Computed values

- NaNO2 in Imm2, (010) surface, 8.1 Å film: LDA computed smallest direct gap 1.772 eV [experimental value: bulk NaNO2 (Imm2): optical gap = 3.14 eV (single crystal, 298 K, approximate, optical absorption edge)]